First-principles data

At the DFT-PBEsol level, CrAs2 (space group Cmc21) shows an enthalpy of formation of -0.14 eV/atom.

According to DFT-HSE06, InSnBi (space group Pnma) (remark: doubtful: it includes the strain energy of another functional's geometry) has an enthalpy of formation of 0.11 eV/atom.

At the PET-OMat-S (machine-learned potential) level, trigonal SnMg2S3 (space group P3m1) shows an enthalpy of formation of -0.98 eV/atom.

According to SevenNet-0 (machine-learned potential), tetragonal RuCo2NiAl4 (space group P4/mmm) has an enthalpy of formation of -0.67 eV/atom.

At the r2SCAN+SOC level, monoclinic SrCaPd2In4Si2 (space group C2) (remark: doubtful: it includes the strain energy of another functional's geometry) shows an enthalpy of formation of -0.50 eV/atom.

According to DFT-r2SCAN, monoclinic Ga3B3P2Sb4 (space group Cm) has an enthalpy of formation of 0.02 eV/atom.

At the PET-OMAD-S (machine-learned potential) level, orthorhombic PtSSe (space group I212121) shows an enthalpy of formation of 0.07 eV/atom.

At the rVV10 level, orthorhombic Cu2GeSSe2 (space group Cmc21) (remark: doubtful: it includes the strain energy of another functional's geometry) shows an enthalpy of formation of -0.25 eV/atom.

At the DFT-PBEsol level, tetragonal Na2H4GaO4Cl (space group P4/nmm) shows an enthalpy of formation of -1.51 eV/atom.

At the RPA@r2SCAN level, Pb4S3Te (space group Amm2) shows an enthalpy of formation of -0.61 eV/atom.

At the DFT (LDA) level, triclinic ordered Na0.25Li0.75O (space group P-1) (P-1 atomic arrangement with 56% mixed pairs) (remark: doubtful: it includes the strain energy of another functional's geometry) shows an enthalpy of formation of -1.59 eV/atom.

According to DFT-PBEsol, tetragonal TaCrAl6 (space group P4/mmm) has an enthalpy of formation of -0.22 eV/atom.

According to BLYP+D3(BJ), orthorhombic Cu4Zn2SiGeS4Te4 (space group Amm2) (remark: doubtful: it includes the strain energy of another functional's geometry) has an enthalpy of formation of -0.23 eV/atom.

At the SevenNet-0+D3(BJ) (machine-learned potential) level, tetragonal BeCdSiO4 (space group I-4) shows an enthalpy of formation of -2.39 eV/atom.

At the RPA@r2SCAN level, tetragonal Ta2V (space group I4/mmm) shows an enthalpy of formation of 0.03 eV/atom.

At the DFT (LDA) level, tetragonal CrPd5P (space group P4/mmm) shows an enthalpy of formation of -0.29 eV/atom.

According to MS2, SrIn2S4 (space group I422) (remark: doubtful: it includes the strain energy of another functional's geometry) has an enthalpy of formation of -1.14 eV/atom.

At the DFT-HSE06 level, monoclinic ordered Sc2S0.5Se2.5 (space group C2/m) (remark: doubtful: it includes the strain energy of another functional's geometry) shows an enthalpy of formation of -1.90 eV/atom.

According to DFT-r2SCAN, MoNi2Cu (space group I4/mmm) has an enthalpy of formation of 0.11 eV/atom.

According to vdW-DF2, orthorhombic FeCo3Ge (space group Cmcm) (remark: doubtful: it includes the strain energy of another functional's geometry) has an enthalpy of formation of 0.07 eV/atom.

According to DFT-PBEsol, Mg2Hg3S5 (space group I-4m2) has an enthalpy of formation of -0.66 eV/atom.

At the DFT-r2SCAN level, monoclinic CoPtPdNi (space group P2/m) shows an enthalpy of formation of -0.03 eV/atom.

According to optB88-vdW, rhombohedral Sr2PtGe (space group R3m) has an enthalpy of formation of -0.74 eV/atom.

At the PBEsol+D3 level, rhombohedral ordered AlSe0.5S0.5 (space group R3m) shows an enthalpy of formation of -0.82 eV/atom.

According to SOGGA, Mo3Se4 (space group R-3m) (remark: not the ground state; doubtful: it includes the strain energy of another functional's geometry) has an enthalpy of formation of 0.25 eV/atom.

At the vdW-DF-cx level, As5P3 (space group P1) (P1 order with 42% unlike pairs) (remark: doubtful: it includes the strain energy of another functional's geometry) shows an enthalpy of formation of 0.06 eV/atom.

According to MS-PBEl, trigonal ordered Hf0.5Ti2.5C2 (space group P3m1) (remark: doubtful: it includes the strain energy of another functional's geometry) has an enthalpy of formation of -0.73 eV/atom.

At the DFT-PBEsol level, Mg2Sc3AlO8 (space group R-3m) shows an enthalpy of formation of -3.27 eV/atom.

According to r2SCAN+SOC, rhombohedral ordered GaP0.8As0.2 (space group R-3m) (remark: doubtful: it includes the strain energy of another functional's geometry) has an enthalpy of formation of -0.04 eV/atom.

At the AM05 level, tetragonal CdCuZn2Se4 (space group I-42m) (remark: doubtful: it includes the strain energy of another functional's geometry) shows an enthalpy of formation of -0.46 eV/atom.

At the TM level, triclinic W4S6TeSe (space group P1) (remark: doubtful: it includes the strain energy of another functional's geometry) shows an enthalpy of formation of -0.77 eV/atom.

At the OFR2 level, CaFeNiSi2 (space group C2) (remark: doubtful: it includes the strain energy of another functional's geometry) shows an enthalpy of formation of -0.55 eV/atom.